Computed values

Calculations on an O atom (bonded to 1 In and 2 Zn; 1.73 Å from the defect) at interstitial H (charge +1; as a hydroxyl; nearest metals Zn at 2.5 Å, Zn at 2.5 Å, In at 2.7 Å, In at 2.7 Å and In at 2.7 Å) in amorphous In-Ga-Zn oxide (In:Ga:Zn = 1:1:2) with LAK on r2SCAN geometries (remark: such values missed their lab check; a learned potential made the glass; includes a lasting rearrangement of the glass) yield a C_Q(¹⁷O) of 3.42 MHz. With harmonic transition-state theory on optB88-vdW//rev-vdW-DF2, we obtain for the reaction Rh(CH2CHCH2)(CO)2* → Rh(CH2CHCH2)(CO)* + CO* on Si-terminated MnP-type RhSi(011) (axes b < a < c) precovered with 20.2 Rh per nm² (lateral cell area: 1.58 nm²) (remark: the same calculation in rev-vdW-DF2 missed its lab check on clean surfaces' barriers; the surface itself rearranges; may be too fast, as any rise to the separated fragments isn't counted) a log10 of the reactive uptake coefficient per gas-surface collision at T = 300 °C of 0.0. With harmonic transition-state theory on r2SCAN+rVV10//rev-vdW-DF2, we obtain for the reaction MoO2Cl2* → MoO2Cl* + Cl* on Si-terminated tetragonal MoSi2(112) precovered with 6.5 CH3 per nm² (1.24 nm² cell) (remark: the same calculation in rev-vdW-DF2 missed its lab check on clean surfaces' barriers; the surface itself rearranges; the layer rearranges into a higher form than its reference, and a lower one may exist; it may split as it lands; the layer has a lower arrangement that the search missed; may include a further rebuilding of the surface; may be too fast, as any rise to the separated fragments isn't counted) a log10(k<sub>f</sub>/s⁻¹) at 200 °C of 10.6, a log10(k<sub>f</sub>/s⁻¹) at 300 °C of 11.0 and a log10(k<sub>f</sub>/s⁻¹) at 400 °C of 11.2. Calculations on the etch step (*Ge)(*Si)(*SiI)GeI → (*Ge)(*Si)GeI2 + *Si (I moving from its neighbour; once the site has reacted with 1 I2) on Si<sub>0.5</sub>Ge<sub>0.5</sub>(100)-p(2×2) buckled-dimer surface, no adsorbates (1.22 nm² slab model) with HSE06-D3(BJ)//r2SCAN+rVV10 (remark: its k-points omit Γ, so the gap may be too wide; one random arrangement of the alloy) yield a calculated thin-slab energy gap before the reaction step, taking surface states into account of 1.05 eV, an energy of the highest occupied state of the initial slab, referenced to vacuum of -5.72 eV and a lowest unoccupied orbital energy of the initial slab on the absolute vacuum scale of -4.66 eV. With r2SCAN+rVV10, we obtain for scandium-doped tetragonal ZrO<sub>2</sub> (space group P42/nmc) with Sc on 12.5% of its cation sites and compensating vacancies on 3.12% of its O sites (in-plane lattice fixed to the polar phase's (001) plane at -2% biaxial strain, most stable orientation of this phase, one Zr<sub>28</sub>Sc<sub>4</sub>O<sub>62</sub> special quasirandom structure) (remark: this method missed its lab check; the polar phase is strongly distorted) a ΔE relative to the polar Pca2_1 film of -28.4 meV per formula unit. Calculations on O<sub>3</sub> on clean NiO(100) (undissociated, 0.73 molecules/nm²) with RPBE-D3//r2SCAN+rVV10 (remark: not checked against measurements; the gap nearly closes, so it's sensitive to the cell and method; no Hubbard U) yield an adsorption energy, negative when adsorption is favourable of -1.82 eV. With LAK on r2SCAN geometries, we obtain for an O atom (bonded to 1 In and 2 Ga at 1.83 to 2.17 Å) in amorphous mixed oxide of indium, gallium and zinc in the atomic proportions 1:2:1 (melt-quench model no. 7, without defects) (remark: such values missed their lab check; a learned potential made the glass) a C_Q(¹⁷O) of 5.45 MHz. Calculations on a threefold-coordinated Si with two O and one Si neighbours and an unpaired dangling bond, near the SiO<sub>2</sub>/Si(111) interface (1.4 Å into the amorphous SiO2 from interface 1, total charge +1, reaction: Si-H + H in a bond of the channel → bare Si + H2) with DFT-r2SCAN (remark: one path at one site in one model; the same calculation in HSE06 missed its lab check) yield a transition-state energy E<sub>TS</sub> referenced to an isolated neutral DB, H<sub>2</sub>(g) and a hole at the silicon valence band edge of 0.55 eV and a final-state energy relative to the isolated neutral dangling bond, gas-phase H<sub>2</sub> and a hole at the Si VBM of -0.44 eV. With DFT-r2SCAN, we obtain for an O atom (bonded to 1 In and 2 Ga; 2.77 Å from the defect) at an O vacancy (charge 0; the missing O was bonded to 1 In and 2 Ga; nearest metals Ga at 1.6 Å, Ga at 1.6 Å, In at 2.3 Å, Ga at 3.5 Å and Ga at 3.8 Å) in amorphous In-Ga-Zn oxide (In:Ga:Zn = 2:3:1) (remark: not checked against measurements; a learned potential made the glass; with the core hole its sign may differ) an initial-state oxygen 1s core-electron binding energy minus its mean value in the film without defects of -0.26 eV and an initial-state chemical shift of the O 1s XPS binding energy from the same atom's defect-free value of -0.01 eV. With B3LYP-D4/C-PCM with no outer waters, we obtain for aqueous [Ge(C2H4NO2)2(OH)3]⁻ (octahedral, singlet, ligand bound by 2 amine N and 1 carboxyl O; ligand, in any protonation state: glycinate) a d(Ge–O_carboxyl) of 1.989 Å, a r<sub>min</sub>(Ge–N_amine) of 2.067 Å, a longest Ge–N bond to the ligand's amino group of 2.106 Å, a d<sub>min</sub>(Ge–OH) of 1.850 Å and a Ge–OH bond length (max) of 1.865 Å. With rev-vdW-DF2, we obtain for the band of the O-H stretch of OH bonded to Al (one mode per cell) at the reacting site after the step O-H* + HfCl4 → O-HfCl3* + HCl on hydroxylated (1-102) face of α-Al<sub>2</sub>O<sub>3</sub> with 4.1 singly coordinated and 4.1 multiply coordinated OH groups per nm² (A<sub>cell</sub> = 1.2 nm²) (remark: the product may have lower forms) an avg. bond length (stretching bonds) of 0.968 Å. Calculations on an F atom (in F5Mo; bonded to Mo, and to 2 La of the surface; F-Mo 1.93 Å, F-surface La 2.84 to 2.87 Å; one of 2 alike) of reacted MoF6 (split into F5MoO (with O from the slab, on La) and F (on La)) on pristine hexagonal La<sub>2</sub>O<sub>3</sub>(0001) (coverage 0.83 × 10¹⁴ cm⁻²) with PBEsol ΔSCF on r2SCAN+rVV10 geometries (remark: not checked against measurements; other products may be lower; a little less sure, as it converged slowly) yield a ΔBE(F 1s) vs. F bonded to Mo in MoF<sub>6</sub>(g) of -2.33 eV. Calculations on the reaction Si3H8* → SiH3SiH2* + SiH3* on Si-terminated IrSi(011) (axes b < a < c) precovered with 2.5 CH2CHCH2 per nm² (1.57 nm² cell) with r2SCAN+rVV10//rev-vdW-DF2 (remark: not checked against measurements; it may split as it lands) yield a reaction energy with each species adsorbed separately of -3.34 eV. Calculations on an O atom (bonded to 1 In, 1 Ga and 1 Zn; 2.81 Å from the defect) at an O vacancy holding one H (charge +1; as H on metal; the missing O was bonded to 1 In and 3 Zn; nearest metals Zn at 1.8 Å, Zn at 1.8 Å, Zn at 2.0 Å, In at 2.4 Å and Ga at 3.6 Å) in amorphous mixed oxide of indium, gallium and zinc in the atomic proportions 1:1:4 with DFT-r2SCAN (remark: such values missed their lab check; a learned potential made the glass) yield a C_Q(¹⁷O) of 4.93 MHz and an asymmetry η<sub>Q</sub> of the quadrupole coupling tensor of 0.43. Calculations on the removal of one surface atom as SiF4(g) on SiO<sub>2</sub>(0001) α-quartz surface bearing 9.7 F atoms per square nanometre, after each of 0.7 O atoms per square nanometre was swapped for 2 F atoms (A = 1.44 nm² per surface cell) with RPBE//r2SCAN+rVV10 (remark: not checked against measurements; an upper bound) yield a ΔE<sub>removal</sub> at the most favorable site found, with any ligands drawn from the surface of 1.64 eV. Calculations on the ligand transfer F* + HfCl4 → Cl* + HfFCl3, which hands Cl to a top Zn atom (originally bonded to 4 F and 1 O) on fluorinated wurtzite ZnO(10-10) with 11.9 F/nm² (A = 1.34 nm² per surface cell) with r2SCAN+rVV10 (remark: the surface is metastable, as it has a lower form) yield a length of the Cl–Zn bond formed in the reaction, in the product geometry of 2.29 Å. With DFT-PBEsol, we obtain for a random distribution of Co on the Al sublattice of Al (Fm-3m) (concentration of 12.0 per 100 lattice sites, magnetic moments initialized parallel) a root mean square deviation (RMSD) of atomic positions from the lattice sites of 0.18 Å and a largest principal lattice strain in any cell vs. the perfect crystal at the same volume (±2 points) of 0.7 %. With PBE0-D3(BJ)//ωB97X-D3(BJ), we obtain for the gas-phase ligand exchange via proton transfer Ti(CH<sub>3</sub>)Cl<sub>3</sub> + (CH<sub>3</sub>)<sub>3</sub>CNH<sub>2</sub> → Ti((CH<sub>3</sub>)<sub>3</sub>CNH)Cl<sub>3</sub> + CH<sub>4</sub> (remark: the same calculation in ωB97M-V missed its lab check on activation energies) a Δ‡H at 298 K (singlet PES, referenced to separated reactants) of 50.3 kJ/mol. Calculations on a single adatom of W on Ta(110) with one quarter of its top-layer sites taken by Mn with r2SCAN+rVV10 (remark: this method missed its lab check on metal adatoms; the clean slab's structure differs between functionals; the added element's arrangement is assumed) yield an adatom binding energy relative to the free atom (negative = bound) of -6.695 eV. With DFT-r2SCAN, we obtain for interstitial In (In<sub>i</sub>) diffusion in MoP (P-6m2) a Q<sub>B</sub>(In, TS) from Bader charge analysis of 0.16 e, an In magnetic moment at the saddle point of 0 μ_B, a relaxation volume at the saddle point of 27.1 Å^3, a shortest In–P separation in the transition-state geometry of 2.28 Å and a shortest In–Mo separation in the transition-state geometry of 2.55 Å. With rev-vdW-DF2, we obtain for the elementary step HfNI<sub>2</sub>* → HfNI* + I* at the Hf/N-terminated (100) surface of HfN (remark: this method puts whole depositions too far uphill) a reaction energy with each species adsorbed separately of 0.40 eV. Calculations on wz-Al<sub>0.75</sub>Sc<sub>0.25</sub>N with Hf and compensating vacancies on 6.25% and 2.08% of the cation lattice sites, respectively (biaxially strained (0%) (0001) film, single Al<sub>32</sub>Sc<sub>12</sub>Hf<sub>3</sub>N<sub>48</sub> SQS, coherent polarization reversal through the layered hexagonal phase) with r2SCAN+rVV10 (remark: this method missed its lab check; real films switch at far lower fields) yield an intrinsic switching field from the maximum slope of the energy path, forward of 20.3 MV/cm and an intrinsic E<sub>c</sub> from the steepest slope of the path (backward) of 19.7 MV/cm. Calculations on the aluminum silicate model compound Si(OH)<sub>3</sub>-OAl(OH)<sub>2</sub>(H<sub>2</sub>O) undergoing Si–O cleavage by H<sub>3</sub>PO<sub>4</sub> in aqueous medium (3 added explicit waters, c(etchant) = 1 mol/L, along the associative path) with LC-ωPBE-D3(BJ)/SMD//B3LYP-D4 (remark: this method missed its lab check; the change with temperature is unreliable; the metal has fewer neighbors than in many solids, so may react far more easily than its film; the metal may hold too few waters; forms with a further bridge, which can be much lower, were left out) yield a log10 of the pseudo-first-order Eyring rate constant per bond in s⁻¹ at 80 °C and 1 mol/L etchant of 3.2. With DFT-HSE06, we obtain for La on Hf's site next to La on Hf's site in HfSiO4 (I41/amd) (charge -1, spin 1/2, about C2h symmetry, nucleus: Si with 4 O at 1.60 to 1.61 Å, 1.61 Å from the atom with the most spin, mean of 2 alike) (remark: the isotropic part lacks core polarization) a ²⁹Si isotropic hyperfine coupling constant of 14.9 MHz and a ²⁹Si anisotropic HFCC A<sub>aniso</sub> (A∥ = A<sub>iso</sub> + 2A_aniso) of -0.45 MHz.